Simulation summary

Q: What does r²SCAN+rVV10 give for Nb3P4 (space group Cm)?
A: The net magnetic moment μ is 0.00 μB per atom.

Q: What does r²SCAN+rVV10 give for the nickel ruthenium tantalum telluride NiRuTaTe2 (space group P2_1/m, #11)?
A: The net magnetic moment μ is 0.00 μB per atom.

Q: What does r²SCAN+U give for Ni2InGaO5 (space group P21/m)?
A: The net magnetic moment μ is 0.00 μB per atom.

Task: estimate the r2SCAN result for Tb3ScFe8Si4C4 (space group C2/c, #15) (remark: 4f moments left out).
Answer: net magnetic moment μ 0.00 μB per atom

Q: What does r²SCAN+rVV10 give for AlRhS3 (space group R3c)?
A: The net magnetic moment μ is 0.00 μB per atom.

Task: estimate the r²SCAN+U result for the barium iron oxide BaFe4O7 (space group P-31c, #163).
Answer: net magnetic moment μ 0.00 μB per atom

Task: estimate the r2SCAN result for the La-Co-Sn compound LaCoSn (space group P6_3/mmc, #194).
Answer: net magnetic moment μ 0.00 μB per atom

Task: estimate the r²SCAN+rVV10 result for the ruthenium tungsten oxide RuWO4 (space group Cmm2, #35).
Answer: net magnetic moment μ 0.00 μB per atom